{"formula": "clean AlN(000-1)-2×2 with Al adatoms", "case": "reaction NH3(g) → NH2* + H* (dissociative adsorption; NH2 goes to the Al adatom and H to the N rest atom) at an adatom and the nearest rest atom (bare Al and bare N), 1.00 nm² cell", "xc": "r2SCAN+rVV10", "transition-state interatomic distance of the N–Al bond made in the reaction [Å]": 1.96, "transition-state interatomic distance of the H–N bond made in the reaction [Å]": 1.46, "TS bond length of the N–H bond that is cleaved [Å]": 1.30, "lower bound on the imaginary frequency of the transition state [1/cm]": 1265}
{"formula": "clean (10-10) surface of GaN", "case": "reaction NH3(g) → NH2* + H* (dissociative adsorption; NH2 goes to the Al atom and H to the N atom) at two bonded surface atoms (bare Al and bare N), surface cell area 1.32 nm²", "xc": "r2SCAN+rVV10", "transition-state interatomic distance of the N–Al bond made in the reaction [Å]": 1.91, "transition-state interatomic distance of the H–N bond made in the reaction [Å]": 1.41, "TS bond length of the N–H bond that is cleaved [Å]": 1.28, "lower bound on the imaginary frequency of the transition state [1/cm]": 1343}